Calculated properties

compound, space group, method, mean electron mass [electron masses]
Nd5O4(TeO3)2Cl3, C2/m, r2SCAN, 1.20
C15H19BBr2Fe, P-1, r2SCAN+rVV10, 4.40
C22H34Cu2I2O4S4, C2/m, r2SCAN+rVV10, 6.20
Ba2NF, I41/amd, r2SCAN, 0.47